| Formula | Space group | Functional | Bulk modulus [GPa] |
|---|---|---|---|
| ZrRuAu$_2$ | P4/mmm, tetragonal | PET-OMat-S (machine-learned potential) | 177 |
| ordered ZrSe$_{0.5}$S$_{0.5}$ | Imma, orthorhombic | PET-OMAD-S (machine-learned potential) | 100 |
| Zr$_6$BSi$_2$ | P-62m, hexagonal | PBEsol | 136 |
| Al3SnCu2 | Fmm2 | PBEsol | 101 |
| Li$_2$ScBS$_4$ | I-4, tetragonal | MACE-MPA-0+D3(BJ) (machine-learned potential) | 54 |
| ordered HfTiGe$_{0.5}$Si$_{0.5}$ | P4mm, tetragonal | HSE06 | 145 |
| AlInGa4PAs5 | Pmm2 | PBEsol | 69 |
| Y$_4$VP$_2$Se | P2/m, monoclinic | PBEsol | 76 |
| ordered CdS$_{0.6}$Te$_{0.4}$ | C2, monoclinic | PBEsol | 52 |
| AgAl$_3$As$_2$Se$_2$ | P-4m2, tetragonal | PBEsol | 67 |
| Ti$_4$Cr$_4$CN$_3$ | I4mm, tetragonal | PBEsol | 271 |
| Co3PdSi4 | R3 | PBEsol | 223 |
| Sc2NbGaC | P4/mmm | PET-OMat-S (machine-learned potential) | 120 |
| La$_3$InS | Pm-3m, cubic | PET-OMat-S (machine-learned potential) | 50 |
| ordered Hf$_{0.5}$Ti$_{0.5}$V$_2$Mn$_3$ | I4/mmm, tetragonal | PBEsol | 226 |
| CoNi$_2$RhAl$_4$ | Pmmm, orthorhombic | HSE06 | 187 |